An O atom (neighbours In at 2.05 Å (which has 5 O), In at 2.06 Å (5 O), In at 2.28 Å (6 O)) in non-crystalline In–Ga–Zn oxide with [In]:[Ga]:[Zn] = 3:1:1 (melt-quench model no. 5, without defects, 1 eV smearing, energy calibration from the experimental ZnO peak position) was studied in r²SCAN with a full core hole (remark: not checked against measurements; a learned potential made the glass), where its oxygen K-edge photoabsorption cross section at peak 1 of 3 equals 0.97 Mb, its O K-edge XAS intensity at the top of peak 2 of 3 (as a cross section) equals 0.62 Mb and its photoabsorption cross-section σ at the 3rd of 3 O K-edge peaks equals 0.58 Mb. An O atom (neighbours In at 2.05 Å (which has 4 O), In at 2.08 Å (5 O), In at 2.12 Å (6 O)) in amorphous InGaZnO4 with a low mass density of 4.75 g cm⁻³ (melt-quench model no. 8, without defects, 1 eV smearing, energy calibration from the experimental ZnO peak position) was studied in LAK with a full core hole on r²SCAN geometries (remark: not checked against measurements; a learned potential made the glass), where its oxygen K-edge photoabsorption cross section at peak 1 of 4 equals 0.82 Mb, its O K-edge XAS intensity at the top of peak 2 of 4 (as a cross section) equals 0.82 Mb, its photoabsorption cross-section σ at the 3rd of 4 O K-edge peaks equals 0.46 Mb and its σ_abs at the 4th of 4 O K-edge maxima equals 0.47 Mb. Within r²SCAN with half a core hole, an O atom (neighbours In at 2.15 Å (which has 5 O), In at 2.17 Å (6 O), In at 2.18 Å (5 O), Zn at 2.24 Å (5 O)) in amorphous indium zinc oxide with an atomic In:Zn ratio of 5:1 (melt-quench model no. 1, without defects, 1 eV smearing, energy calibration from the experimental ZnO peak position) (remark: not checked against measurements; a learned potential made the glass) is found to have an oxygen K-edge photoabsorption cross section at peak 1 of 3 of 1.02 Mb, an O K-edge XAS intensity at the top of peak 2 of 3 (as a cross section) of 1.01 Mb and a photoabsorption cross-section σ at the 3rd of 3 O K-edge peaks of 0.74 Mb. Within r²SCAN with half a core hole, an O atom (neighbours Ga at 1.77 Å (which has 4 O), Ga at 1.79 Å (4 O); 2.09 Å from the defect) at an O vacancy (charge +2; the missing O was bonded to 3 Ga; nearest metals Ga at 1.6 Å, Ga at 2.2 Å, Ga at 2.6 Å, Ga at 3.3 Å and Ga at 3.4 Å) in amorphous Ga-Zn oxide (Ga:Zn = 5:1) (1 eV broadening, energy scale calibrated to ZnO's measured peak) (remark: not checked against measurements; a learned potential made the glass; includes a lasting rearrangement of the glass) is found to have an oxygen K-edge photoabsorption cross section at peak 1 of 2 of 1.18 Mb and an O K-edge XAS intensity at the top of peak 2 of 2 (as a cross section) of 0.45 Mb. Within LAK with a full core hole on r²SCAN geometries, an O atom (neighbours Ga at 1.84 Å (which has 4 O), Zn at 2.00 Å (4 O), In at 2.25 Å (6 O)) in non-crystalline In–Ga–Zn oxide with [In]:[Ga]:[Zn] = 3:1:2 (melt-quench model no. 5, without defects, 1 eV smearing, energy calibration from the experimental ZnO peak position) (remark: not checked against measurements; a learned potential made the glass) is found to have an oxygen K-edge photoabsorption cross section at peak 1 of 2 of 1.27 Mb and an O K-edge XAS intensity at the top of peak 2 of 2 (as a cross section) of 0.45 Mb. An O atom (of a hydroxyl; neighbours Ga at 1.85 Å (which has 4 O), In at 2.21 Å (6 O); H at 1.000 Å; 1.0 Å from the defect) at interstitial H (charge +1; as a hydroxyl; nearest metals Ga at 2.4 Å, In at 2.6 Å, In at 2.9 Å, Zn at 3.0 Å and Ga at 3.1 Å) in non-crystalline In–Ga–Zn oxide with [In]:[Ga]:[Zn] = 2:3:1 (smeared by 1 eV, energy axis anchored to the peak position measured for ZnO) was studied in r²SCAN with half a core hole (remark: not checked against measurements; a learned potential made the glass; includes a lasting rearrangement of the glass), where its oxygen K-edge photoabsorption cross section at peak 1 of 2 equals 0.76 Mb and its O K-edge XAS intensity at the top of peak 2 of 2 (as a cross section) equals 1.45 Mb. Within LAK with a full core hole on r²SCAN geometries, an O atom (neighbours Ga at 1.83 Å (which has 4 O), Zn at 2.12 Å (5 O), In at 2.19 Å (5 O), Zn at 2.21 Å (5 O)) in non-crystalline In–Ga–Zn oxide with [In]:[Ga]:[Zn] = 3:2:1 (melt-quench model no. 8, without defects, 1 eV smearing, energy calibration from the experimental ZnO peak position) (remark: not checked against measurements; a learned potential made the glass) is found to have an oxygen K-edge photoabsorption cross section at peak 1 of 2 of 1.23 Mb and an O K-edge XAS intensity at the top of peak 2 of 2 (as a cross section) of 0.43 Mb. Within r²SCAN with half a core hole, an O atom (neighbours Ga at 1.81 Å (which has 4 O), Ga at 1.84 Å (4 O), Zn at 2.04 Å (4 O)) in amorphous gallium zinc oxide with an atomic Ga:Zn ratio of 2:1 (melt-quench model no. 1, without defects, 1 eV smearing, energy calibration from the experimental ZnO peak position) (remark: not checked against measurements; a learned potential made the glass) is found to have an oxygen K-edge photoabsorption cross section at peak 1 of 2 of 1.45 Mb and an O K-edge XAS intensity at the top of peak 2 of 2 (as a cross section) of 0.48 Mb. Within r²SCAN with half a core hole, an O atom (neighbours Zn at 2.01 Å (which has 4 O), In at 2.14 Å (5 O), In at 2.14 Å (5 O), In at 2.37 Å (5 O)) in non-crystalline In–Ga–Zn oxide with [In]:[Ga]:[Zn] = 2:1:3 (melt-quench model no. 2, without defects, 1 eV smearing, energy calibration from the experimental ZnO peak position) (remark: not checked against measurements; a learned potential made the glass) is found to have an oxygen K-edge photoabsorption cross section at peak 1 of 2 of 1.22 Mb and an O K-edge XAS intensity at the top of peak 2 of 2 (as a cross section) of 1.00 Mb. An O atom (neighbours Ga at 1.85 Å (which has 4 O), Zn at 1.93 Å (4 O), Zn at 2.03 Å (4 O)) in non-crystalline In–Ga–Zn oxide with [In]:[Ga]:[Zn] = 1:3:6 (melt-quench model no. 8, without defects, 1 eV smearing, energy calibration from the experimental ZnO peak position) was studied in r²SCAN with half a core hole (remark: not checked against measurements; a learned potential made the glass), where its oxygen K-edge photoabsorption cross section at peak 1 of 3 equals 0.98 Mb, its O K-edge XAS intensity at the top of peak 2 of 3 (as a cross section) equals 1.05 Mb and its photoabsorption cross-section σ at the 3rd of 3 O K-edge peaks equals 0.51 Mb. An O atom (neighbours Ga at 1.83 Å (which has 5 O), Ga at 1.93 Å (5 O), In at 2.16 Å (6 O)) in amorphous indium gallium oxide with an atomic In:Ga ratio of 1:2 (melt-quench model no. 6, without defects, 1 eV smearing, energy calibration from the experimental ZnO peak position) was studied in r²SCAN with half a core hole (remark: not checked against measurements; a learned potential made the glass), where its oxygen K-edge photoabsorption cross section at peak 1 of 3 equals 1.11 Mb, its O K-edge XAS intensity at the top of peak 2 of 3 (as a cross section) equals 1.03 Mb and its photoabsorption cross-section σ at the 3rd of 3 O K-edge peaks equals 0.52 Mb. Within r²SCAN with half a core hole, an O atom (neighbours Ga at 1.93 Å (which has 4 O), Ga at 2.17 Å (6 O), In at 2.21 Å (6 O), In at 2.22 Å (5 O)) in amorphous indium gallium oxide with an atomic In:Ga ratio of 1:5 (melt-quench model no. 2, without defects, 1 eV smearing, energy calibration from the experimental ZnO peak position) (remark: not checked against measurements; a learned potential made the glass) is found to have an oxygen K-edge photoabsorption cross section at peak 1 of 3 of 1.11 Mb, an O K-edge XAS intensity at the top of peak 2 of 3 (as a cross section) of 1.02 Mb and a photoabsorption cross-section σ at the 3rd of 3 O K-edge peaks of 1.06 Mb. Within LAK with a full core hole on r²SCAN geometries, an O atom (neighbours Ga at 1.78 Å (which has 4 O), In at 2.05 Å (5 O), Zn at 2.10 Å (5 O)) in amorphous In-Ga-Zn oxide (In:Ga:Zn = 1:1:2) (defect-free, quenched sample 5, 1 eV broadening, energy scale calibrated to ZnO's measured peak) (remark: not checked against measurements; a learned potential made the glass) is found to have an oxygen K-edge photoabsorption cross section at peak 1 of 3 of 0.75 Mb, an O K-edge XAS intensity at the top of peak 2 of 3 (as a cross section) of 0.71 Mb and a photoabsorption cross-section σ at the 3rd of 3 O K-edge peaks of 0.51 Mb. An O atom (neighbours Ga at 1.79 Å (which has 4 O), Ga at 1.80 Å (4 O)) in amorphous gallium zinc oxide with an atomic Ga:Zn ratio of 1:1 (quenched sample #8, defects: none, rearranged to lower energy, broadening: 1 eV, energy calibration: measured ZnO peak) was studied in r²SCAN with a full core hole (remark: not checked against measurements; a learned potential made the glass), where its oxygen K-edge photoabsorption cross section at peak 1 of 5 equals 0.72 Mb, its O K-edge XAS intensity at the top of peak 2 of 5 (as a cross section) equals 0.90 Mb, its photoabsorption cross-section σ at the 3rd of 5 O K-edge peaks equals 0.75 Mb, its σ_abs at the 4th of 5 O K-edge maxima equals 0.39 Mb and its σ_abs at the 5th of 5 O K-edge maxima equals 0.44 Mb. Within LAK with a full core hole on r²SCAN geometries, an O atom (of a hydroxyl; neighbours Zn at 2.02 Å (which has 4 O), Zn at 2.13 Å (5 O), In at 2.24 Å (6 O); H at 0.982 Å; 0.98 Å from the defect) at interstitial H (charge +1; as a hydroxyl; nearest metals Zn at 2.3 Å, In at 2.6 Å, In at 2.6 Å, Zn at 2.6 Å and In at 2.9 Å) in amorphous indium zinc oxide with an atomic In:Zn ratio of 2:1 (smeared by 1 eV, energy axis anchored to the peak position measured for ZnO) (remark: not checked against measurements; a learned potential made the glass) is found to have an oxygen K-edge photoabsorption cross section at peak 1 of 2 of 1.50 Mb and an O K-edge XAS intensity at the top of peak 2 of 2 (as a cross section) of 0.87 Mb. Within r²SCAN with half a core hole, an O atom (neighbours Zn at 1.89 Å (which has 3 O), Zn at 1.99 Å (4 O), Zn at 2.10 Å (6 O), In at 2.19 Å (6 O); 2.65 Å from the defect) at an O vacancy (charge 0; the missing O was bonded to 1 In and 3 Zn; nearest metals In at 1.9 Å, Zn at 2.0 Å, Zn at 2.3 Å, Zn at 2.4 Å and In at 2.9 Å) in amorphous indium zinc oxide with an atomic In:Zn ratio of 1:1 (smeared by 1 eV, energy axis anchored to the peak position measured for ZnO) (remark: not checked against measurements; a learned potential made the glass; it may ionize in a larger cell) is found to have an oxygen K-edge photoabsorption cross section at peak 1 of 3 of 1.18 Mb, an O K-edge XAS intensity at the top of peak 2 of 3 (as a cross section) of 0.85 Mb and a photoabsorption cross-section σ at the 3rd of 3 O K-edge peaks of 0.71 Mb. Within r²SCAN with half a core hole, an O atom (neighbours Ga at 1.85 Å (which has 5 O), In at 2.08 Å (5 O), In at 2.11 Å (5 O)) in non-crystalline In–Ga–Zn oxide with [In]:[Ga]:[Zn] = 10:1:1 (melt-quench model no. 7, without defects, 1 eV smearing, energy calibration from the experimental ZnO peak position) (remark: not checked against measurements; a learned potential made the glass) is found to have an oxygen K-edge photoabsorption cross section at peak 1 of 2 of 1.09 Mb and an O K-edge XAS intensity at the top of peak 2 of 2 (as a cross section) of 1.00 Mb. Within LAK with a full core hole on r²SCAN geometries, an O atom (neighbours Ga at 1.86 Å (which has 4 O), Ga at 1.89 Å (5 O), Ga at 1.92 Å (4 O)) in non-crystalline Ga2O3 (melt-quench model no. 7, without defects, 1 eV smearing, energy calibration from the experimental ZnO peak position) (remark: not checked against measurements; a learned potential made the glass) is found to have an oxygen K-edge photoabsorption cross section at peak 1 of 2 of 1.20 Mb and an O K-edge XAS intensity at the top of peak 2 of 2 (as a cross section) of 0.58 Mb. An O atom (neighbours Ga at 1.85 Å (which has 4 O), Ga at 1.91 Å (5 O), Ga at 2.05 Å (5 O); 2.34 Å from the defect) at an O vacancy (charge +2; the missing O was bonded to 1 In and 2 Ga; nearest metals Ga at 2.1 Å, Ga at 2.3 Å, Ga at 2.5 Å, In at 2.9 Å and Ga at 2.9 Å) in non-crystalline In–Ga–Zn oxide with [In]:[Ga]:[Zn] = 1:4:1 (smeared by 1 eV, energy axis anchored to the peak position measured for ZnO) was studied in r²SCAN with half a core hole (remark: not checked against measurements; a learned potential made the glass), where its oxygen K-edge photoabsorption cross section at peak 1 of 2 equals 1.15 Mb and its O K-edge XAS intensity at the top of peak 2 of 2 (as a cross section) equals 0.87 Mb. Within r²SCAN with half a core hole, an O atom (of a hydroxyl; neighbours In at 2.24 Å (which has 6 O), In at 2.25 Å (5 O), Zn at 2.27 Å (5 O); H at 0.970 Å; 0.97 Å from the defect) at interstitial H (charge +1; as a hydroxyl; nearest metals In at 2.6 Å, In at 2.6 Å, Zn at 2.7 Å, Zn at 2.7 Å and In at 3.0 Å) in non-crystalline In–Ga–Zn oxide with [In]:[Ga]:[Zn] = 5:1:6 (smeared by 1 eV, energy axis anchored to the peak position measured for ZnO) (remark: not checked against measurements; a learned potential made the glass) is found to have an oxygen K-edge photoabsorption cross section at peak 1 of 3 of 0.93 Mb, an O K-edge XAS intensity at the top of peak 2 of 3 (as a cross section) of 1.44 Mb and a photoabsorption cross-section σ at the 3rd of 3 O K-edge peaks of 0.71 Mb. An O atom (neighbours Ga at 1.85 Å (which has 4 O), Zn at 1.91 Å (4 O), Zn at 1.98 Å (3 O); 2.44 Å from the defect) at an O vacancy (charge 0; the missing O was bonded to 1 Ga and 3 Zn; nearest metals Zn at 1.3 Å, Zn at 1.6 Å, Zn at 1.8 Å, Ga at 2.3 Å and Zn at 3.3 Å) in amorphous gallium zinc oxide with an atomic Ga:Zn ratio of 1:5 (smeared by 1 eV, energy axis anchored to the peak position measured for ZnO) was studied in r²SCAN with a full core hole (remark: not checked against measurements; a learned potential made the glass), where its oxygen K-edge photoabsorption cross section at peak 1 of 2 equals 1.17 Mb and its O K-edge XAS intensity at the top of peak 2 of 2 (as a cross section) equals 0.45 Mb. Within LAK with a full core hole on r²SCAN geometries, an O atom (neighbours In at 2.06 Å (which has 6 O), In at 2.11 Å (5 O), In at 2.13 Å (7 O)) in amorphous indium gallium oxide with an atomic In:Ga ratio of 2:1 (melt-quench model no. 3, without defects, 1 eV smearing, energy calibration from the experimental ZnO peak position) (remark: not checked against measurements; a learned potential made the glass) is found to have an oxygen K-edge photoabsorption cross section at peak 1 of 2 of 0.98 Mb and an O K-edge XAS intensity at the top of peak 2 of 2 (as a cross section) of 0.82 Mb. An O atom (neighbours In at 2.10 Å (which has 6 O), In at 2.18 Å (5 O), In at 2.21 Å (5 O), In at 2.24 Å (6 O)) in non-crystalline In2O3 (melt-quench model no. 7, without defects, 1 eV smearing, energy calibration from the experimental ZnO peak position) was studied in LAK with a full core hole on r²SCAN geometries (remark: not checked against measurements; a learned potential made the glass), where its oxygen K-edge photoabsorption cross section at peak 1 of 3 equals 1.04 Mb, its O K-edge XAS intensity at the top of peak 2 of 3 (as a cross section) equals 0.68 Mb and its photoabsorption cross-section σ at the 3rd of 3 O K-edge peaks equals 0.42 Mb. Within LAK with a full core hole on r²SCAN geometries, an O atom (neighbours Ga at 1.85 Å (which has 4 O), Zn at 1.91 Å (4 O), In at 2.18 Å (6 O)) in amorphous In-Ga-Zn oxide (In:Ga:Zn = 1:2:1) (defect-free, quenched sample 8, 1 eV broadening, energy scale calibrated to ZnO's measured peak) (remark: not checked against measurements; a learned potential made the glass) is found to have an oxygen K-edge photoabsorption cross section at peak 1 of 3 of 1.20 Mb, an O K-edge XAS intensity at the top of peak 2 of 3 (as a cross section) of 0.94 Mb and a photoabsorption cross-section σ at the 3rd of 3 O K-edge peaks of 0.47 Mb.